Simulation summary

## Cs₃RbS₂ in P4̄m2, #115, P = 0.5 GPa
MS2 results
volume: 42.2 Å³/atom

## ScInAl2N4 in P-4m2
PBEsol on HSE06 bands+SOC results
electron mobility at 300 K (mean over directions): 738.0 cm²/(V s)
electron mobility at 300 K (in the basal plane): 720.3 cm²/(V s)
electron mobility at 300 K (along c): 773.3 cm²/(V s)
hole mobility at 300 K (mean over directions): 31.86 cm²/(V s)
hole mobility at 300 K (in the basal plane): 37.01 cm²/(V s)
hole mobility at 300 K (along c): 21.57 cm²/(V s)

## LaSi2 in P6/mmm
DFT (r2SCAN) results
volume: 21.7 Å³/atom

## O₃SSi₂ in C2, #5
DFT (r2SCAN) results
mean distance from S to its 2 nearest neighbours: 2.113 Å
mean distance from O to its 2 nearest neighbours: 1.620 Å

## Sr2ScAgO4 in P4/mmm
MACE-MPA-0+D3(BJ) (machine-learned potential) results
lowest optical phonon at the zone centre (negative if imaginary): 57.72 cm⁻¹

## KZrO3 in C2/m
DFT (r2SCAN) results
volume: 14.5 Å³/atom

## Cd₃GaIn₂P₃Se₃ in Cm, #8
AM05 results
hole mass (harmonic mean over directions): 0.145 m_e
energy of mixing from CdInPSe and CdGaPSe in the R3m structure: -2.422 meV/atom

## fluorite-type Al₂Cu in Fm3̄m, #225
PET-OMat-S (machine-learned potential) results
highest zone-centre vibration of the computed cell: 315.9 cm⁻¹

## NbSSe₃Sn in P3m1, #156
DFT (LDA) results
remark: doubtful: it includes the strain energy of another functional's geometry
formation energy: -0.51 eV/atom

## As₃Hf₃NP₂Zr₃ in Cm, #8
r²SCAN+SOC results
formation energy: -1.39 eV/atom

## CrB-type ScSi, uniaxially strained by -3% along [010], zero transverse strain
HISS results
remark: without LO-TO splitting
highest zone-center phonon: 432 cm-1

## GeHfO₄ in Cmmm, #65, under biaxial strain of +2% in the (001) plane
DD-r²SCANH results
calculated band gap: 4.10 eV

## MoV2C2 in R-3m
DFT-PBEsol results
remark: without LO-TO splitting
highest zone-center phonon: 650 cm-1

## OSc₄Se₃ in Cmmm, #65
MACE-MPA-0 (machine-learned potential) results
volume: 18.3 Å³/atom

## Ga2Al3As4Bi in R3m
DFT-PBEsol results
lowest optical phonon at the zone centre (negative if imaginary): 30.21 cm⁻¹
mean lattice thermal conductivity at 300 K: 11.03 W/(m K)
lattice thermal conductivity across the c axis at 300 K: 14.26 W/(m K)
mean lattice thermal conductivity at 300 K with a single isotope of each element: 11.11 W/(m K)

## MgZr3 in I4/mmm, +1.5% biaxial strain in the (001) plane
hybrid DFT (HSE06) results
remark: without LO-TO splitting
highest zone-center phonon: 255 cm-1